[DFT (r2SCAN)] UCr2Si2 [I4/mmm]: uranium 6d occupation number per atom = 2.9, occupied U 6d band center relative to the Fermi level = -2.87 eV, uranium 5f occupation number per atom = 2.9, occupied U 5f band center relative to the Fermi level = -0.54 eV, chromium 3d occupation number per atom = 5.0, occupied Cr 3d band center relative to the Fermi level = -2.07 eV
[DFT (r2SCAN)] F6InMg [Fm-3m, #225]: In 5s PDOS at EF (states/eV/In atom) = 0.00, In 5p PDOS at EF (states/eV/In atom) = 0.012, F 2p PDOS at EF (states/eV/F atom) = 1.06
[DFT (r2SCAN)] Au2Mg3Sc [Pmc21, #26]: Drude plasma frequency = 3.74 eV, √⟨v_F²⟩ = 4.50 ×10⁵ m/s, λ × ρ0 = 16.9 ×10⁻¹⁶ Ω m², plasma frequency along the direction where it is lowest = 2.94 eV, largest intraband plasma frequency = 4.46 eV, product of resistivity and electron mean free path along the most favourable axis = 12.2 ×10⁻¹⁶ Ω m²
[hybrid DFT (HSE06)] Al2O9V4 [C2/c, #15]: magnitude of the largest V magnetic moment within atomic spheres = 1.52 μB
[r2SCAN+rVV10] La2PdSe3 [Pnma, #62]: V/N = 24.8 Å^3/atom
[DFT (r2SCAN)] F8K2NpSr [Pmmm, #47]: E_hull = 32 meV per atom, cohesive energy = 5.01 eV atom⁻¹, crystal density = 4.58 g/cm^3, heat of formation with spin-orbit effects included = -3.772 eV atom⁻¹
[hybrid DFT (HSE06)] SrI2·2H2O [C2/c]: calculated smallest direct gap = 4.44 eV, calculated electronic band gap Eg with SOC included = 4.16 eV, calculated direct band gap with SOC = 4.22 eV
[DFT (r2SCAN)] PtSnSrZn2 [Imm2, #44]: DOS at EF with SOC = 0.49 per eV per atom
[DFT (r2SCAN)] Pd6SiZn [I4/mmm, #139]: ratio of absorption cross-section to particle volume for a small sphere suspended in water at wavelengths of 400 to 700 nm = 20 μm²/μm³, ratio of absorption cross-section to particle volume for a small sphere suspended in water at wavelengths of 700 to 1350 nm = 5.4 μm²/μm³
[DFT (r2SCAN)] Mg2Si2AsP3 [C2]: silicon 3p occupation number per atom = 2.4, arsenic 4s occupation number per atom = 1.6, centroid of the occupied As 4s PDOS (E_VBM = 0) = -10.30 eV, arsenic 4p occupation number per atom = 4.2, centroid of the occupied As 4p PDOS (E_VBM = 0) = -2.10 eV, phosphorus 3p occupation number per atom = 4.2
[hybrid DFT (HSE06)] C20H12CuN2O4 [P21/c, #14]: magnitude of the largest Cu magnetic moment within atomic spheres = 0.71 μB
[DFT (r2SCAN)] CaIO6Y [P-31c, #163]: conduction-band effective mass parallel to the ab plane = 0.74 m0, conduction-band effective mass along c = 0.93 m0
[DFT (r2SCAN)] La2Pd4Sb3P [P-4m2]: interband contribution to ε2 at 0.5 eV = 63, interband contribution to ε2 at 0.75 eV = 44, interband contribution to ε2 at 1 eV = 34, interband contribution to ε2 at 1.25 eV = 17, interband contribution to ε2 at 1.5 eV = 13, interband contribution to ε2 at 2 eV = 16
[DFT (r2SCAN)] K2O8Se2Sr [R-3m, #166]: electron effective mass for density of states calculations = 0.55 m0, conduction-band effective DOS at 300 K = 1e+19 cm⁻³, energy distance from the lowest conduction band to the next = 0.86 eV, effective mass of a hole (m*h) = 5.2 m0, DOS effective mass m*_DOS (holes) = 6.1 m0, valence band effective density of states Nv at 300 K = 3.8e+20 cm⁻³
[r2SCAN+rVV10] Cs3K3CdCl8 [R-3m]: formation energy from the elements = -2.11 eV atom⁻¹
[DFT (r2SCAN)] Rh5V3 [Cmmm, #65]: resistivity–mean free path product along the worst axis = 16.8 ×10⁻¹⁶ Ω m²